Compound & Symmetry & Case & Functional & Energy of formation [eV] \\
\hline
cubic LaBe$_3$N$_3$ & Pm-3n, cubic & neutral $\mathrm{V_{N}}$ defect, N-rich & r2SCAN & 4.22 \\
Li3Ni2TiO6 & C2 & neutral O vacancy, O-rich & r²SCAN+U & 1.87 \\
Ag2MgSn3Se2S6 & R-3m & neutral Ag vacancy, Ag-rich & r2SCAN & 1.41 \\
orthorhombic U$_3$ZrN$_4$ & Cmmm, orthorhombic & neutral $\mathrm{V_{N}}$ defect, N-rich & r2SCAN & 4.40 \\
monoclinic ordered W$_{0.5}$Mo$_{0.5}$Se$_2$ & Pm, monoclinic & neutral $\mathrm{V_{Se}}$ defect, Se-rich & HSE06+D3 & 3.35 \\
orthorhombic ordered Hg$_{0.25}$Cd$_{0.75}$O & Pmn2$_1$, orthorhombic & neutral $\mathrm{V_{Cd}}$ defect, Cd-rich & r2SCAN & 5.11 \\
monoclinic Hg$_5$Cd$_5$Te$_2$S$_8$ & C2, monoclinic & neutral $\mathrm{V_{Cd}}$ defect, Cd-rich & r²SCAN+rVV10 & 2.99 \\
orthorhombic ScIrZn & Cmcm, orthorhombic & neutral $\mathrm{V_{Zn}}$ defect, Zn-rich & r2SCAN & 1.85 \\
CsCdAl2P3 & Ama2 & neutral Cd vacancy, Cd-rich & r2SCAN & 1.76 \\
triclinic SrLa$_3$Cr$_2$Ru$_2$O$_{12}$ & P1, triclinic & neutral $\mathrm{V_{O}}$ defect, O-rich & r2SCAN & 4.10 \\
hexagonal Ba$_2$NiIrO$_6$ & P-6m2, hexagonal & neutral $\mathrm{V_{O}}$ defect, O-rich & r²SCAN+U & 1.42 \\
PdCu2Be6 & R-3m & neutral Be vacancy, Be-rich & r²SCAN+rVV10 & 0.93 \\
tetragonal Rh$_2$TiAl & I4/mmm, tetragonal & neutral $\mathrm{V_{Ti}}$ defect, Ti-rich & r2SCAN & 2.74 \\
monoclinic K$_3$Sc$_3$Po$_2$Se$_4$ & C2/m, monoclinic & neutral $\mathrm{V_{Se}}$ defect, Se-rich & r2SCAN & 4.45 \\
trigonal KCu$_3$S$_2$ & P-3m1, trigonal & neutral $\mathrm{V_{Cu}}$ defect, Cu-rich & r2SCAN & 1.04 \\
Ca15PoS14 & Immm & neutral S vacancy, S-rich & r2SCAN & 5.35 \\